Formula  System  Functional  Remark  Mean length of the stretching bonds [Å]
hydroxylated (-111) face of monoclinic-phase HfO2 with singly coordinated OH at 2.3 nm⁻² and bridging OH at 2.3 nm⁻²  band of the O-H stretch of hydrogen-bonded OH bonded to two Hf (the lower in wavenumber of 2 such; one mode per cell) at the reacting site after the step O-H* + Si2Cl6 → O-Si(SiCl3)Cl2* + HCl (SiCl3 = trichlorosilyl), 1.3 nm² surface cell  rev-vdW-DF2  the product may have lower forms  1.005
amorphous Si3N4 slab bearing 4.3 NH2 and 4.3 NH per square nanometer of surface  band of the symmetric C-H stretch of CH3 bonded to N (the higher in wavenumber of 2 such; one mode per cell) at the reacting site after the step N-H* + Hf(NMe2)4 → N-Hf(NMe2)3* + HNMe2, 1.2 nm² surface cell  DFT-PBEsol  one small patch, and a learned potential made the glass; the product may have lower forms  1.110
α-cristobalite SiO2(101) slab bearing 4.9 single silanols (≡Si-OH) per square nanometer of surface  band of the symmetric C-H stretch of CH3 bonded to Si (3 modes per cell) at the reacting site before the step O-SiMe3* + Al2Me6 → O-Al2Me5* + SiMe4 (earlier: SiMe3(NMe2) binds at O-H and loses NMe2 as HNMe2), 1.6 nm² surface cell  rev-vdW-DF2  -  1.103
H-saturated Si(100)-2×1 (two H per dimer, one on each Si)  band of the C-C stretch of CH3 bonded to C (mixed with the symmetric N-C stretch of CH2 bonded to C and N; the 2nd highest in wavenumber of 3 such; one mode per cell) at the reacting site after the step Si-H* + Hf(NEt2)4 → Si-Hf(NEt2)3* + HNEt2, 1.2 nm² surface cell  DFT-PBEsol  the product may have lower forms  1.521
Ru(0001) with a (2×2) O adlayer at quarter-monolayer coverage in hcp hollows  band of the Mo-Cl stretch of Cl bonded to Mo and Ru (one mode per cell) at the reacting site after the step MoO2Cl2 → MoO2Cl* + Cl*, 1.0 nm² surface cell  rev-vdW-DF2  the product may have lower forms  2.385